DFT results

With DFT-r2SCAN, we obtain for B2CTi2 (P63/mmc) an electrical resistivity at 300 K of 8.8 micro-ohm cm. Calculations on CdErHg2 (Fm-3m) with DFT-r2SCAN yield an electrical resistivity at 300 K of 12.2 micro-ohm cm.